Simulation summary

Ba2NiGe (space group R3m)
functional: GGA-PBEsol
remark: without LO-TO splitting
highest optical phonon frequency at Γ: 193 cm⁻¹

Al6P2AsSb3 (space group P3m1), (11-20) biaxial strain, ε_∥ = +3%, ε_⊥ = 0
functional: GGA-PBEsol
remark: without LO-TO splitting
highest optical phonon frequency at Γ: 392 cm⁻¹